DFT results

ordered Ba₀.₅Sr₀.₅Fe₂O₄ (space group P3̄1m) / BEEF-vdW (remark: not the ground state) / maximum spin magnetic moment on a single atom 3.925 μB
C₂₆H₁₂Br₄GaS₁₄ (space group P2₁/m), -0.8% biaxial strain in the (001) plane / DFT-LDA / calculated band-gap energy 0.00 eV
PoSe₃ (space group Im3̄m), +1.5% biaxial strain in the (001) plane / MS0 / V/N 25.9 Å^3/atom
WTiS₄ (space group Cm) / r²SCAN+rVV10 / electronic DOS in a window of about ±0.2 eV centered on the Fermi energy 0.465 states/eV per atom